We ran r2SCAN on an O atom (bonded to 2 In, 1 Ga and 1 Zn at 1.86 to 2.20 Å) in a-InGaZnO4 (melt-quench model no. 7, without defects) (remark: such values missed their lab check; a learned potential made the glass) and found that its ¹⁷O quadrupole coupling C_Q (eQV_zz/h) is -2.95 MHz and its EFG tensor asymmetry is 0.70. When an O atom (bonded to 1 In and 2 Ga at 1.86 to 2.14 Å) in a-In-Ga-O (cation ratio In:Ga = 1:2) (melt-quench model no. 2, without defects) is calculated with HSE06 on r2SCAN geometries (remark: such values missed their lab check; a learned potential made the glass), the ¹⁷O quadrupole coupling C_Q (eQV_zz/h) is 3.35 MHz. When an O atom (bonded to 1 In, 1 Ga and 2 Zn; 2.91 Å from the defect) at interstitial H (charge -1; as H on metal; nearest metals In at 1.8 Å, In at 1.9 Å, Zn at 3.1 Å, In at 3.3 Å and Ga at 3.3 Å) in amorphous In-Ga-Zn-O (In:Ga:Zn = 4:1:1) is calculated with r2SCAN (remark: such values missed their lab check; a learned potential made the glass; usually not the lowest form at this charge), the ¹⁷O quadrupole coupling C_Q (eQV_zz/h) is 2.70 MHz and the EFG tensor asymmetry is 0.76. We ran r2SCAN on an O atom (bonded to 2 In and 1 Zn; 2.87 Å from the defect) at an O vacancy holding two H (charge 0; as two H on metals; the missing O was bonded to 3 In and 1 Zn; nearest metals In at 2.0 Å, In at 2.2 Å, In at 2.3 Å, Zn at 3.1 Å and Ga at 3.6 Å) in amorphous In-Ga-Zn-O (In:Ga:Zn = 2:1:1) (remark: such values missed their lab check; a learned potential made the glass) and found that its ¹⁷O quadrupole coupling C_Q (eQV_zz/h) is 2.89 MHz and its EFG tensor asymmetry is 0.71. When an O atom (bonded to 1 In, 1 Ga and 1 Zn at 1.82 to 2.05 Å) in amorphous In-Ga-Zn-O (In:Ga:Zn = 1:3:2) (melt-quench model no. 3, without defects) is calculated with r2SCAN (remark: such values missed their lab check; a learned potential made the glass), the ¹⁷O quadrupole coupling C_Q (eQV_zz/h) is 4.57 MHz and the EFG tensor asymmetry is 0.73. When an O atom (bonded to 3 In and 1 Ga; 2.95 Å from the defect) at interstitial H (charge -1; as H on metal; nearest metals In at 1.8 Å, In at 2.2 Å, Ga at 2.6 Å, In at 2.8 Å and In at 3.4 Å) in amorphous In-Ga-Zn-O (In:Ga:Zn = 3:1:1) is calculated with HSE06 on r2SCAN geometries (remark: such values missed their lab check; a learned potential made the glass; usually not the lowest form at this charge; includes a lasting rearrangement of the glass), the ¹⁷O quadrupole coupling C_Q (eQV_zz/h) is 3.55 MHz. We ran HSE06 on r2SCAN geometries on an O atom (bonded to 2 In and 1 Ga; 2.53 Å from the defect) at interstitial H (charge -1; as a hydroxyl; nearest metals In at 2.6 Å, In at 2.6 Å, In at 3.2 Å, Ga at 3.2 Å and In at 3.3 Å) in a-In-Ga-O (cation ratio In:Ga = 3:1) (remark: such values missed their lab check; a learned potential made the glass; it may ionize in a larger cell; metals trap two of the electrons, and in HSE06 such forms are almost never as stable as charge +1; the sign means little, as η is near 1) and found that its ¹⁷O quadrupole coupling C_Q (eQV_zz/h) is 4.50 MHz. When an O atom (bonded to 1 In and 3 Zn at 1.96 to 2.12 Å) in amorphous In-Ga-Zn-O (In:Ga:Zn = 1:1:2) (melt-quench model no. 5, without defects) is calculated with LAK on r2SCAN geometries (remark: such values missed their lab check; a learned potential made the glass), the ¹⁷O quadrupole coupling C_Q (eQV_zz/h) is 3.77 MHz. We ran r2SCAN on an O atom (bonded to 1 Ga and 3 Zn at 1.83 to 2.10 Å) in a-Ga-Zn-O (cation ratio Ga:Zn = 1:5) (melt-quench model no. 2, without defects) (remark: such values missed their lab check; a learned potential made the glass) and found that its ¹⁷O quadrupole coupling C_Q (eQV_zz/h) is -2.47 MHz and its EFG tensor asymmetry is 0.54. We ran HSE06 on r2SCAN geometries on an O atom (bonded to 3 In and 1 Ga; 2.33 Å from the defect) at an O vacancy (charge +2; the missing O was bonded to 1 In and 3 Ga; nearest metals In at 2.0 Å, Ga at 2.3 Å, Ga at 2.5 Å, Ga at 2.6 Å and Ga at 2.9 Å) in amorphous In-Ga oxide (In:Ga = 1:1) (remark: such values missed their lab check; a learned potential made the glass) and found that its ¹⁷O quadrupole coupling C_Q (eQV_zz/h) is 3.03 MHz. When an O atom (bonded to 4 In at 2.08 to 2.29 Å) in amorphous In-Ga-Zn-O (In:Ga:Zn = 10:1:1) (melt-quench model no. 4, without defects) is calculated with LAK on r2SCAN geometries (remark: such values missed their lab check; a learned potential made the glass), the ¹⁷O quadrupole coupling C_Q (eQV_zz/h) is 2.75 MHz. We ran HSE06 on r2SCAN geometries on an O atom (bonded to 1 In, 1 Ga and 1 Zn; 3.55 Å from the defect) at interstitial H (charge -1; as a hydroxyl; nearest metals Zn at 2.2 Å, In at 2.5 Å, In at 2.7 Å, Ga at 3.3 Å and Ga at 3.3 Å) in amorphous In-Ga-Zn-O (In:Ga:Zn = 3:1:2) (remark: such values missed their lab check; a learned potential made the glass; the structure isn't a minimum in HSE06; it may ionize in a larger cell; metals trap two of the electrons, and in HSE06 such forms are almost never as stable as charge +1; includes a lasting rearrangement of the glass) and found that its ¹⁷O quadrupole coupling C_Q (eQV_zz/h) is 4.68 MHz.